Simulation summary

rhombohedral CaIn₂P₂ (R3̄m), at 600 K by r²SCAN+rVV10 -> lattice thermal conductivity (a) 3.4 W/(m K), lattice thermal conductivity (b) 3.4 W/(m K), lattice thermal conductivity (c) 3.6 W/(m K)
orthorhombic Sr(OH)₂·H₂O (Pmc2₁) by r²SCAN+rVV10 and r²SCAN -> electron Frohlich coupling 2.77, electron polaron binding 167 meV, electron polaron mass 0.88 m_e, hole Frohlich coupling 7.99, mean longitudinal polar phonon 58 meV
tetragonal GaSbO₄ (gallium antimonate) (I4₁md), at 600 K by r2SCAN -> median free path (heat carriers) 27 nm, median speed (heat carriers) 3.9 km/s, median lifetime (heat carriers) 6.5 ps
monoclinic Ga₂TeSeS (Cc) by r²SCAN and r²SCAN+rVV10 (remark: signs depend on the cell's orientation) -> ions' part of the Pockels coefficient (r33) 1.43 pm/V, ions' part of the Pockels coefficient (r13) -2.26 pm/V, ions' part of the Pockels coefficient (r11) 1.83 pm/V, ions' part of the Pockels coefficient (r23) -0.35 pm/V, ions' part of the Pockels coefficient (r51) -0.45 pm/V, ions' part of the Pockels coefficient (r42) -0.10 pm/V